First-principles data

Task: estimate the HSE result for a Si dangling bond (backed by three O) with added H near the interface of nitrided SiO2 on Si(001) (5.9 Å from interface 1 on the amorphous SiO2 side) (remark: one site in one model; a lower structure may be missing; this method missed its lab check).
Answer: binding energy (positive if bound) relative to interstitial H 5.2 Å into the amorphous SiO2 (Fermi level at the VBM of Si) 2.67 eV, binding energy (positive if bound) relative to interstitial H 5.2 Å into the amorphous SiO2 (Fermi level at mid-gap of Si) 3.41 eV and binding energy (positive if bound) relative to interstitial H 5.2 Å into the amorphous SiO2 (Fermi level at the CBM of Si) 3.17 eV